Simulation summary

r2SCAN on r2SCAN+rVV10 geometries run on adsorbate-free Co(0001), surface Co atom (bonded to 9 Co, and to Si of the adsorbate; 0.1 Å below the adsorbate-free surface's top heavy atom) beside reacted Si(nPr)Cl3 (split into C3H7ClSi (on Co) and 2 × Cl (on Co)), coverage 1.19 per nm² (remark: other products may be lower) finished: Bader charge on Co in the ground state = -0.37 e, Q_Bader of Co (final state, incl. core-hole charge) = -0.38 e, spin magnetic moment localised on the cobalt site in the ground state (GS) = 1.41 Bohr magnetons, local spin magnetic moment on Co in the core-hole state = 0.28 Bohr magnetons
r2SCAN on r2SCAN+rVV10 geometries run on uncovered (111) face of CoSi2 with a terminal silicon–cobalt–silicon trilayer, surface Co atom (bonded to 7 Si, and to C of the adsorbate; 0.3 Å below the adsorbate-free surface's top heavy atom) beside intact adsorbed CO, coverage 0.91 per nm² finished: Bader charge on Co in the ground state = -0.67 e, Q_Bader of Co (final state, incl. core-hole charge) = -0.47 e